Computed values

Task: estimate the transition-state theory on r2SCAN+rVV10 result for the reaction O-H* + SiCl4 → O-SiCl3* + HCl (first ligand exchange) on α-cristobalite SiO2(101) surface with a single-silanol density of 4.9 nm⁻² (surface supercell of 1.63 nm²) (remark: this method missed its lab check on barriers).
Answer: log10 of the reaction rate per free site in s⁻¹ from the gas at 1 Torr and 100 °C -6.0, log10 of the reaction rate per free site in s⁻¹ from the gas at 1 Torr and 200 °C -4.6, log10 of the reaction rate per free site in s⁻¹ from the gas at 1 Torr and 300 °C -3.7, log10 of the reaction rate per free site in s⁻¹ from the gas at 1 Torr and 400 °C -3.0, log10 of the rate constant in s⁻¹ from the adsorbed state at 100 °C 0.0 and log10 of the rate constant in s⁻¹ from the adsorbed state at 200 °C 2.4

Q: What does a mean-field microkinetic model on RPBE//rev-vdW-DF2 (worse than guessing on published processes) give for Ru thermal ALD on Ru(10-15) with Ru(cymene)(chd) as precursor and HCOOH as co-reactant (doses: 10 Pa for 2 s then 100 Pa for 10 s, with 5 s purges, chd: 1,3-cyclohexadiene, cymene: p-cymene) (remark: this model missed its lab check; every site acts as a step edge in the model; the precursor already loosens a ligand as it lands; the model has no sink for the precursor's carbon, so any that stays limits growth; unlimited, CVD-like growth from an endless supply of gas, with solid C favoured)?
A: The net areal density of Ru atoms added per cycle at 400 °C is 35000 atoms/nm².

Q: What does LAK on r2SCAN geometries give for the O atom (of those within 4 Å) whose 1s level changes most at interstitial H (charge -1) in InGaZnO4 in the amorphous phase (remark: such values missed their lab check; a learned potential made the glass; some sites aren't minima in HSE06; some sites include a lasting rearrangement of the glass; most sites probably have a lower form)?
A: The ¹⁷O NMR quadrupolar coupling magnitude abs(C_Q), averaged over the 8 sites with 2 O–In and 1 O–Ga bonds each is 4.30 MHz, the size of the quadrupole coupling C_Q of ¹⁷O (mean over the 5 sites where it's bonded to 2 In, 1 Ga and 1 Zn) is 3.16 MHz, the size of the quadrupole coupling C_Q of ¹⁷O (mean over the 3 sites where it's bonded to 3 In) is 4.82 MHz, the ¹⁷O NMR quadrupolar coupling magnitude abs(C_Q), averaged over the 3 sites with 1 O–In and 2 O–Ga bonds each is 4.59 MHz, the size of the quadrupole coupling C_Q of ¹⁷O (mean over the 4 sites where it's bonded to 1 In, 1 Ga and 1 Zn) is 3.89 MHz and the size of the quadrupole coupling C_Q of ¹⁷O (mean over the 16 sites where it's bonded to 1 In, 1 Ga and 2 Zn) is 2.36 MHz.

Task: estimate the transition-state theory on r2SCAN+rVV10 result for the reaction C6H11O* + H* → C6H12O at a full inhibitor layer of 3-hexyne (bound by hexyne + H* → C6H11*; 2.5 per nm²) on amorphous HfO2 film surface with an areal OH density of 6.7/nm² (supercell area of 1.19 nm²) (remark: this method missed its lab check on layers' densities and losses; one patch of a glass that a learned potential made).
Answer: log10(r_net / s⁻¹) per site at 150 °C, competing reactions neglected -0.8, log10(r_net / s⁻¹) per site at 250 °C, competing reactions neglected 3.0, log10(r_net / s⁻¹) per site at 350 °C, competing reactions neglected 5.5 and log10(r_net / s⁻¹) per site at 450 °C, competing reactions neglected 7.3

Task: estimate the scalar-relativistic r2SCAN result for a free pair of neutral boron and lutetium atoms (lowest of the calculated electronic states).
Answer: energy of the highest occupied orbital at an internuclear distance of 0.15 Å -4.34 eV, energy of the highest occupied orbital at an internuclear distance of 0.2 Å -4.32 eV, energy of the highest occupied orbital at an internuclear distance of 0.25 Å -4.50 eV, energy of the highest occupied orbital at an internuclear distance of 0.3 Å -4.08 eV, energy of the highest occupied orbital at an internuclear distance of 0.35 Å -5.15 eV and energy of the highest occupied orbital at an internuclear distance of 0.4 Å -5.33 eV

Q: What does DFT-r2SCAN give for a Zn atom (neighbours O at 1.94, 1.96, 2.00 and 2.09 Å; nearest metal Ga at 2.86 Å; 4.67 Å from the defect) at an O vacancy holding one H (charge 0; as H on metal; the missing O was bonded to 1 Ga and 3 Zn; nearest metals Ga at 1.7 Å, Zn at 2.1 Å, Zn at 2.1 Å, Zn at 2.5 Å and Ga at 3.2 Å) in amorphous Ga-Zn oxide (Ga:Zn = 1:5) (remark: a learned potential made the glass; this form is never the stable one in HSE06)?
A: The s-projected atomic spin population (PAW sphere) is 0.001 electrons, the p-orbital spin population in the atom's PAW sphere is 0.001 electrons and the spin-up minus spin-down d occupation in the atom's PAW sphere is 0.002 electrons.

Q: What does ωB97M-V/SMD//B3LYP-D4 give for the third intermediate in the aqueous cleavage of the Si-N bond of Si(CH3)(NH2)2-NHSiH3 (a cluster model of SiCN) by HF2⁻ (3 further explicit waters, etchant at 1 mol/L, associative path; at this point: adduct)?
A: The Wiberg bond index of the Si–N bond to the leaving group is 0.31, the central Si atomic charge (IAO) is 1.72 e, the partial charge on the leaving nitrogen from intrinsic atomic orbital analysis is -0.96 e and the Si-F WBO (newly formed bond) is 0.49.

Task: estimate the harmonic transition-state theory on r2SCAN+rVV10//rev-vdW-DF2 result for decomposition of surface-bound CO to atomic C and O on the silicon-terminated (10-12) facet of NbSi2 (remark: the same calculation in rev-vdW-DF2 missed its lab check on barriers; the surface itself rearranges).
Answer: log10 of the reverse rate constant in s⁻¹ at 300 °C, per site at unit coverages -6.3